{"compound": "WNb₅C₂N₄", "space_group": "P3m1, No. 156", "method": "rev-vdW-DF2", "DOS within ~0.4 eV of E_F [states/eV per atom]": 0.290}